| compound | space group | system | functional | result |
|---|---|---|---|---|
| CaAuZn2Si (calcium gold zinc silicide) | I4mm | -1.2% uniaxial strain along [100] | PET-OMAD-S (machine-learned potential) | E_strain 0.631 meV/atom; σ (uniaxial, tension positive) -0.955 GPa |
| CsLiZnTe2 (cesium lithium zinc telluride) | I-4m2 | - | PET-OMAD-S (machine-learned potential) | bulk modulus B 21 GPa |